DFT results

reaction Ru(cymene)(chd)(g) + 2 CH3CH2OH(g) → Ru(s) + C6H6(g) + 2 CH3CHO(g) + 5 C2H4(g), chd: 1,3-cyclohexadiene, cymene: p-cymene by RPBE//rev-vdW-DF2 (remark: this method missed its lab check, putting depositions too far uphill) => electronic reaction energy 2.33 eV, reaction free energy with each gas at 1 bar (200 °C) -2.27 eV, reaction free energy with each gas at 1 bar (300 °C) -3.11 eV, reaction free energy with each gas at 1 bar (400 °C) -3.95 eV
the reaction Mo(PhMe)2(g) + 10 CH3OH(g) → Mo(s) + 10 CO(g) + 14 CH4(g) by RPBE//rev-vdW-DF2 (remark: this method missed its lab check, putting depositions too far uphill) => electronic reaction energy -2.90 eV, reaction free energy with each gas at 1 bar (200 °C) -13.06 eV, reaction free energy with each gas at 1 bar (300 °C) -14.88 eV, reaction free energy with each gas at 1 bar (400 °C) -16.68 eV